{"formula": "Ti4RhCd", "sg": "P4/mmm", "xc": "DFT (r2SCAN)", "bulk modulus K [GPa]": 131}
{"formula": "ScFeSi", "sg": "Pnma, orthorhombic", "case": "non-spin-polarized", "xc": "DFT (r2SCAN)", "bulk modulus K [GPa]": 148}
{"formula": "tetragonal NaAlH₄", "xc": "DFT-PBE", "bulk modulus K [GPa]": 19}
{"formula": "perovskite KVF₃", "xc": "DFT-PBE", "bulk modulus K [GPa]": 68}
{"formula": "Bi₂₅O₂₄Cl₂₇", "sg": "P1, triclinic", "xc": "r²SCAN+rVV10", "bulk modulus K [GPa]": 33}
{"formula": "TaV₂W₂", "sg": "I4/mmm, tetragonal", "xc": "DFT (r2SCAN)", "bulk modulus K [GPa]": 241}
{"formula": "Al₄Si₂C₅", "sg": "R-3m, rhombohedral", "xc": "DFT-PBE", "bulk modulus K [GPa]": 174}
{"formula": "KNaTe2", "sg": "Pmma", "xc": "r²SCAN+rVV10", "bulk modulus K [GPa]": 17}
{"formula": "Mg2PdF6", "sg": "P-31m", "xc": "r²SCAN+rVV10", "bulk modulus K [GPa]": 42}
{"formula": "NiGaO(PO₄)", "sg": "C2/c, monoclinic", "xc": "DFT (r2SCAN)", "bulk modulus K [GPa]": 174}
{"formula": "CaIn2P2", "sg": "P63/mmc", "xc": "r²SCAN+rVV10", "bulk modulus K [GPa]": 62}
{"formula": "GdPdAl", "sg": "P-62m, hexagonal", "xc": "DFT (r2SCAN)", "bulk modulus K [GPa]": 97}